crystal	method	closest Al(ads)–Cu(surf) contact [Å]	minimum Al(ads)-Al(surf) bond distance [Å]	closest I(ads)–Al(surf) contact [Å]	d(Al–C) in the adsorbate [Å]	d(C–H) in the adsorbate [Å]	d(Al–I) in the adsorbate [Å]
Al(CH3)I adsorbed on Al/Cu-terminated θ-CuAl2(101)	rev-vdW-DF2	2.36	2.79	2.96	1.96	1.10	2.67